Calculated properties

gaseous Ga(NMe2)3 by ωB97M-V//r2SCAN+rVV10 (remark: only r2SCAN+rVV10 has a lab check's verdict) -> energy change on forming the dimer from two monomers, per dimer -1.75 eV